DFT results

compound  case  theory  remark  Cu 2p3/2 BE (vs. E$_{F}$, one-point calibration to experiment) [eV]  Cu 2p3/2 BE shift from the substrate signal [eV]
adsorbate-free Cu (111) facet  surface Cu atom (bonded to 9 Cu, and to Cl of the adsorbate; level with the adsorbate-free surface's top heavy atom; one of 6 alike) beside reacted Cl2 (split into 2 × Cl (on Cu)), surface coverage 1.14 nm⁻²  PBEsol ΔSCF on r²SCAN+rVV10 geometries  other products may be lower  932.58  -0.23